First-principles data

BiSbNb2O8 [I-4] was studied in PBE0, where its theoretical band-gap energy equals 3.9 eV.
Within PET-OMAD-S (machine-learned potential), tetragonal Cs3KS2 [P-4m2] is found to have an arithmetic mean of the Voigt and Reuss shear moduli of 3.49 GPa, a Young's modulus (Voigt–Reuss–Hill average) of 9.84 GPa, an elastic stiffness constant C11 of 22.53 GPa, an elastic stiffness constant C12 of 18.02 GPa, an elastic stiffness constant C13 of 13.42 GPa and an elastic stiffness constant C33 of 28.42 GPa.
rhombohedral As2Bi2STe5 [R3m] was studied in HISS, where its theoretical band-gap energy equals 0.8 eV.
rhombohedral H2PdSr [R-3m] was studied in rSCAN, where its hole conductivity effective mass (directional harmonic mean) equals 0.378 m_0.